Computed values

Pb2MgS2Se (I4/mmm, No. 139), point defect V_Pb[0], 30-atom cell | HSE06 | calculated maximum gap around the Fermi energy 1.738 eV | calculated highest occupied to lowest unoccupied eigenvalue gap 0.000 eV
ordered Rb0.5K0.5Cl (Fm-3m, No. 225), point defect Na_Rb, 1 in 8 | r2SCAN | calculated maximum gap around the Fermi energy 5.596 eV | calculated highest occupied to lowest unoccupied eigenvalue gap 5.596 eV
cubic pyrochlore calcium pyroniobate, point defect Pt_Nb, 1 in 8 | r2SCAN | calculated maximum gap around the Fermi energy 1.924 eV | calculated highest occupied to lowest unoccupied eigenvalue gap 0.000 eV [expt.: undoped Ca2Nb2O7 (phase not stated): band gap = 4.3 eV (powder)]
chalcopyrite AgGaSe2 (I-42d), Ge substituting for Se, 6.25% Ge | DSH | calculated maximum gap around the Fermi energy 1.128 eV | calculated highest occupied to lowest unoccupied eigenvalue gap 1.128 eV [expt.: undoped AgGaSe2 (chalcopyrite, I-42d): band gap = 1.85 eV]